We ran transition-state theory on ωB97M-V//r2SCAN+rVV10 on the reaction C3H7O* + H2 → iPrOH + H* at a full inhibitor layer of isopropanol (bound by iPrOH + OH* → C3H7O* + H2O; 3.6 per nm²) on amorphous Al2O3 surface with an OH density of 7.2 nm⁻² (lateral cell area 1.11 nm², under 10 Pa of gas) (remark: r2SCAN+rVV10 missed its lab check on layers' densities and losses; one patch of a glass that a learned potential made; the slab has a lower form) and found that its log10 of the net rate per site in s⁻¹, ignoring competing reactions (150 °C) is -22.1, its log10 of the net rate per site in s⁻¹, ignoring competing reactions (250 °C) is -16.4, its log10 of the net rate per site in s⁻¹, ignoring competing reactions (350 °C) is -12.6 and its log10 of the net rate per site in s⁻¹, ignoring competing reactions (450 °C) is -10.0.
We ran transition-state theory on r2SCAN+rVV10 on the reaction OctSH → C8H17S* + H* (by S-H scission; OctSH = 1-octanethiol) on bare Mo(110) (1.54 nm² cell, gas at 10 Pa) (remark: this method missed its lab check on sticking probabilities; an upper limit; no saddle was found) and found that its log10 of the net rate per site in s⁻¹, ignoring competing reactions (150 °C) is 4.3, its log10 of the net rate per site in s⁻¹, ignoring competing reactions (250 °C) is 4.3, its log10 of the net rate per site in s⁻¹, ignoring competing reactions (350 °C) is 4.2 and its log10 of the net rate per site in s⁻¹, ignoring competing reactions (450 °C) is 4.2.